First-principles data

With r²SCAN, we obtain for Si₂SnC (P31m) a mean electron mass of 0.36 electron masses.

With PBEsol, we obtain for WTiAgNaO₆ (R3) (remark: doubtful) a mean electron mass of 0.90 electron masses.

Calculations on Bi4Sb2Te9 (C2/m) with r2SCAN+rVV10 yield a mean electron mass of 0.12 electron masses.

Calculations on ScInN2 (P3m1) with PBEsol yield a mean electron mass of 0.20 electron masses.

With PBEsol, we obtain for LuKF₄ (R3̄m) a mean electron mass of 0.53 electron masses.

With PBE, we obtain for Ga₂ScInO₆ (R3) a mean electron mass of 0.31 electron masses.

Calculations on a 2D sheet of gamma-InSe (N = 2 layers) with rev-vdW-DF2 yield a mean electron mass of 0.15 electron masses.

Calculations on a 2D sheet of alpha-PtO₂ (P3̄m1) (N = 2 layers) with LDA yield a mean electron mass of 1.08 electron masses.

With LDA, we obtain for a 2D sheet of ordered Sn₀.₅Ge₀.₅Se (Pmc2₁) (N = 3 layers) a mean electron mass of 0.45 electron masses.

With LDA, we obtain for GaAlIn₂S₆ (R3) a mean electron mass of 0.10 electron masses.

With revPBE+D3(BJ), we obtain for CsKAgSbCl6 (F-43m) a mean electron mass of 0.36 electron masses.

Calculations on GeSc2S4 (I-4m2) with PBE yield a mean electron mass of 0.48 electron masses.

Calculations on a sheet of Sn3ZnO4 (Amm2) (2 layers) with PBE+D3 yield a mean electron mass of 0.48 electron masses.

With PBE+U, we obtain for Zn₃CdSO₃ (Pm) a mean electron mass of 0.17 electron masses.

With PBE, we obtain for a 2D sheet of Sn₂ZrSe₃S₃ a mean electron mass of 0.54 electron masses.

With PBE, we obtain for YInAl2O6 (R3) a mean electron mass of 0.38 electron masses.